Computed values

We ran GGA-PBE on a neutral molybdenum vacancy in MoN2Nb (P-6m2) (36-atom host supercell, chemical potentials taken from the elemental phases) and found that its defect formation enthalpy ΔHf is -1.7 eV.
We ran GFN1-xTB (tight binding) on SiGe7 (P-43m) and found that its alloy formation energy referenced to the Fd-3m phases of silicon and germanium is -19.05 meV atom⁻¹.
We ran PBE+D3(BJ) on a sheet of InTe (R3m) (2 layers) and found that its ionization potential (IP) is 5.0 eV.
We ran GGA-PBEsol on LuO6ScY2 (R3) and found that its average electron effective mass is 0.59 m_e.